First-principles data

Formula  Space group  System  Method  Maximum first-shell bond length around oxygen [Å]  Lattice strain perpendicular to the (001) planes [%]
SnGeSi2O8  Imm2  +2% biaxial strain in the (001) plane  PBEsol  2.049  -1.050